DFT results

We ran r2SCAN+U on Cs3NiO4 (Pnma) and found that its formation enthalpy is -1.12 eV/atom.
When KTaS5 (C2221) is calculated with r2SCAN+rVV10, the formation enthalpy is -0.86 eV/atom.
When Co9O10 (C2) is calculated with r2SCAN+U, the formation enthalpy is -1.15 eV/atom.
We ran r²SCAN on Sc3Hf2Pt3 (P63/mcm) and found that its formation enthalpy is -1.02 eV/atom.